{"formula": "GeSi3", "sg": "P-4m2", "case": "silver incorporated on the germanium sublattice (AgGe), chemically ordered alloy", "xc": "r2SCAN meta-GGA", "remark": "the spin is unsure", "number of unpaired electrons per defect of charge 0": 1, "μ_Ag in the PAW sphere at defect charge state q = 0 [μ_B]": 0.10}
{"formula": "B-tantalum pentoxide", "case": "fluorine interstitial defect (F(i))", "xc": "r2SCAN meta-GGA", "remark": "the spin is unsure; a lower state may be missing; the guest may have taken a host atom's site", "number of unpaired electrons per defect of charge +3": 0.0, "number of unpaired electrons per defect of charge +2": 1, "number of unpaired electrons per defect of charge +1": 0.0, "μ_F in the PAW sphere at defect charge state q = +2 [μ_B]": 0.00}